DFT results

Compound, Symmetry, experiment, Functional, Remark, Result
CrMoPd8, No. 83, -, r²SCAN, not the ground state, density 11.19 g/cm³; mean distance to the nearest neighbour 2.731 Å; lattice constant a 6.196 Å; lattice constant c 3.863 Å; mean distance from the Pd site to its 12 nearest neighbours 2.760 Å
La2Ir3Ga, R-3m, -, r²SCAN, -, density 13.36 g/cm³; mean distance to the nearest neighbour 2.745 Å; lattice constant a 5.708 Å; lattice constant c 12.22 Å; mean distance from the La site to its 16 nearest neighbours 3.246 Å
YLu3Zn2In2, No. 107, -, r²SCAN, -, density 8.771 g/cm³; mean distance to the nearest neighbour 3.045 Å; lattice constant a 5.039 Å; lattice constant c 14.53 Å; mean distance from Y to its 14 nearest neighbours 3.331 Å; mean distance from Lu to its 14 nearest neighbours 3.307 Å
Nb4TiN5, Amm2, -, GGA-PBEsol, -, density 7.802 g/cm³; mean distance to the nearest neighbour 2.191 Å; lattice constant a 2.821 Å; lattice constant b 14.60 Å; lattice constant c 5.059 Å; mean distance from the Ti site to its 6 nearest neighbours 2.177 Å
Cd2BeS2Te, No. 156, -, r²SCAN, -, density 4.781 g/cm³; mean distance to the nearest neighbour 2.455 Å; lattice constant a 4.060 Å; lattice constant c 10.35 Å; mean distance from the Be site to its 4 nearest neighbours 2.408 Å
KB2NbO6, R-3, -, r²SCAN, -, density 3.308 g/cm³; mean distance to the nearest neighbour 1.574 Å; lattice constant a 5.072 Å; lattice constant c 16.87 Å; mean distance from the Nb site to its 6 nearest neighbours 1.975 Å
Hf3WC4, No. 221, -, r²SCAN, -, density 13.51 g/cm³; mean distance to the nearest neighbour 2.276 Å; lattice constant a 4.552 Å; mean distance from the W site to its 6 nearest neighbours 2.276 Å
CaWO4, No. 88, "density = 6060 kg/m³, a = 5.25, c = 11.4 Å (scheelite)", r²SCAN, -, density 6.135 g/cm³; mean distance to the nearest neighbour 1.897 Å; lattice constant a 5.243 Å; lattice constant c 11.34 Å; mean distance from the Ca site to its 8 nearest neighbours 2.453 Å
KRbHgTe, F-43m, -, HSE, -, density 4.812 g/cm³; mean distance to the nearest neighbour 3.702 Å; lattice constant a 8.549 Å; mean distance from the K site to its 8 nearest neighbours 3.702 Å
MgCdPd3Si, No. 160, -, r²SCAN, -, density 8.287 g/cm³; mean distance to the nearest neighbour 2.567 Å; mean distance from Mg to its 16 nearest neighbours 3.073 Å; mean distance from Cd to its 16 nearest neighbours 3.074 Å
ordered Na0.5Li0.5VS2, No. 164, -, HSE, -, density 3.588 g/cm³; mean distance to the nearest neighbour 2.432 Å; lattice constant a 3.235 Å; lattice constant c 13.28 Å; mean distance from the V site to its 6 nearest neighbours 2.359 Å
TiPd7, No. 225, -, r²SCAN, -, density 11.07 g/cm³; mean distance to the nearest neighbour 2.760 Å; lattice constant a 7.806 Å; mean distance from the Pd site to its 12 nearest neighbours 2.760 Å
BaPbTi3O8, No. 8, -, HSE, -, density 5.474 g/cm³; mean distance to the nearest neighbour 1.991 Å; lattice constant a 12.77 Å; lattice constant b 6.049 Å; lattice constant c 5.141 Å; β of the conventional cell 109.8 °
CoCu8, No. 139, -, r²SCAN, -, density 9.116 g/cm³; mean distance to the nearest neighbour 2.524 Å; lattice constant a 7.575 Å; lattice constant c 3.602 Å; mean distance from the Co site to its 12 nearest neighbours 2.533 Å
Ba2SrSO6, No. 225, -, GGA-PBEsol, -, density 6.048 g/cm³; mean distance to the nearest neighbour 2.002 Å; lattice constant a 8.136 Å; mean distance from the S site to its 6 nearest neighbours 1.694 Å
La2NiO2, I4/mmm, -, r²SCAN, doubtful: the cell's symmetry or starting geometry may have kept it from a lower structure, density 7.201 g/cm³; mean distance to the nearest neighbour 2.367 Å; lattice constant a 3.573 Å; lattice constant c 13.31 Å; mean distance from the O site to its first shell of neighbours 2.268 Å